compound  space group  system  functional  remark  formation enthalpy [eV]
Pd4AuIn3  P4/mmm  neutral Au-on-In antisite (site 2 of 3), 32-atom cell, from the pure elements  r2SCAN  doubtful  0.7
TaMo<sub>3</sub>Ge<sub>7</sub>Si  #6  neutral germanium-site vacancy (next to 5 Ge and 5 Mo), 24-atom host supercell, chemical potentials taken from the elemental phases  r2SCAN  -  3.3
Sc2InHf2N5  C2/m  neutral O interstitial, 30-atom cell, from the pure elements  HSE06  doubtful: it includes the strain energy of another functional's geometry  -0.6
vacancy-ordered double perovskite Rb2TeI6  P4/mnc  neutral I vacancy (5-fold site), 36-atom cell, from the pure elements  HSE06  doubtful: it includes the strain energy of another functional's geometry  1.0